- CdSrSbBr [#166], neutral H interstitial defect, supercell size: 32 atoms: rev-vdW-DF2 (remark: doubtful: the moment doesn't fit the electron count, so bands are partly filled on this k-mesh) calculated E_gap (HOMO-LUMO) 0.000 eV
- YSb4Te7 [P-3m1], neutral Te vacancy (site 1 of 4), 36-atom cell, from the pure elements: rVV10 defect formation energy 0.91 eV
- Ga5AlAs5Sb [Pm], neutral O interstitial, 24-atom cell: DSH calculated largest gap near EF 1.194 eV, calculated E_gap (HOMO-LUMO) 1.194 eV
- Co2Pt2Cu [Imm2], (010) surface, 3.6 Å film: r²SCAN mean nearest-neighbor separation 2.426 Å, slab thickness d between the centres of the outermost atoms 3.005 Å, shortest interatomic distance 2.393 Å